DFT results

1. RbHgSbCl6 [P312]: r2SCAN+rVV10 CBM effective mass 1.10 m_e
2. C2H10N2O8P2Zn2 [C2/c]: r2SCAN+rVV10 CBM effective mass 0.65 m_e
3. α-P₄S₃I₂: r2SCAN+rVV10 CBM effective mass 4.30 m_e
4. La₂NH₃ [C2/m, #12]: r2SCAN CBM effective mass 1.00 m_e
5. ordered K₀.₅Na₀.₅CaBr₃ [R3, #146]: r2SCAN+rVV10 CBM effective mass 0.38 m_e
6. ReNCl₄ [I4, #79]: r2SCAN+rVV10 CBM effective mass 2.00 m_e
7. NaEr(SO₄)₂ [P2₁/m, #11]: r2SCAN CBM effective mass 2.30 m_e
8. TlGeF₃ [P2₁/m, #11]: r2SCAN+rVV10 CBM effective mass 0.96 m_e
9. SrMgSbBr [R3̄m, #166]: r2SCAN+rVV10 CBM effective mass 0.35 m_e
10. Cr₂VS₄ [C2/m, #12]: r2SCAN CBM effective mass 1.80 m_e
11. Na₂Al(CO₃)(PO₄) [P2₁/m, #11]: r2SCAN CBM effective mass 0.59 m_e
12. (VO)2(SeO3)2·5H2O [C2/c]: r2SCAN+U+rVV10 CBM effective mass 21.00 m_e
13. Ca₃Ce₂HfP₆ [C2/m, #12]: r2SCAN CBM effective mass 2.80 m_e
14. Pr₆MoO₁₂ [R3̄, #148]: r2SCAN CBM effective mass 10.00 m_e
15. Li₃Ti₂V₂O₈ [C2/m, #12]: r2SCAN+U CBM effective mass 1.70 m_e
16. La3O4Br [Cmcm]: r2SCAN CBM effective mass 0.71 m_e